{"formula": "CuMn2NiSb2", "sg": "No. 160", "case": "[0001] axis strained uniaxially by +0.8%", "xc": "GGA-PBEsol", "mean strain normal to the load axis [%]": -0.225}
{"formula": "FeNi2Pd", "sg": "No. 160", "case": "[0001] axis strained uniaxially by -2%", "xc": "r²SCAN", "cell volume per atom [Å³ per atom]": 12}
{"formula": "zinc diselenite (ZnSe2O5)", "sg": "No. 15", "xc": "GGA-PBEsol", "calculated min. direct gap [eV]": 3.237}
{"formula": "AgLiO", "sg": "No. 139", "case": "I4/mmm before relaxation", "xc": "r²SCAN", "calculated Eg [eV]": 1.5}
{"formula": "N2NbZr", "sg": "No. 123", "case": "-3% biaxial strain parallel to (001)", "xc": "PET-OMat-S (machine-learned potential)", "strain-induced change in total energy [meV/atom]": 43.32, "mean biaxial stress (tension positive) [GPa]": -21.75}
{"formula": "NbO4Ti", "sg": "No. 65", "xc": "GGA-PBE", "cell volume per atom [Å³ per atom]": 11}
{"formula": "CGe2PbSi2", "sg": "No. 156", "xc": "revPBE", "cell volume per atom [Å³ per atom]": 21}
{"formula": "Br2Cu3O4Sr2", "sg": "No. 139", "case": "[001] axis strained uniaxially by +1%", "xc": "SevenNet-l3i5 (machine-learned potential)", "strain-induced change in total energy [meV/atom]": 0.196, "uniaxial tensile stress (negative in compression) [GPa]": 0.328}